When the recoil ejection of HfBr from the surface of bromine-modified reconstructed m-HfO₂(001), with O replaced by 2 Br (0.9 per 100 Å²) (outward-normal kick to the whole HfBr group incl. shared ligands, 5 Hf-O and 2 Br-Hf bonds to the surface, Hf 1.92 Å below the highest atom, 1.06 nm² cell, 0 K, one trajectory, 20.49 eV recoil, departing fragment = kicked atoms plus ligands that stayed on them, minus any that broke away) is calculated with r²SCAN molecular dynamics, the M_frag (atomic spheres) at 14.5 fs is 0.00 Bohr magnetons, the M_frag (atomic spheres) at 28.95 fs is 0.00 Bohr magnetons, the M_frag (atomic spheres) at 41.56 fs is 0.00 Bohr magnetons, the M_frag (atomic spheres) at 57.33 fs is 0.00 Bohr magnetons, the M_frag (atomic spheres) at 76.38 fs is 0.00 Bohr magnetons and the M_frag (atomic spheres) at 94.59 fs is 0.00 Bohr magnetons.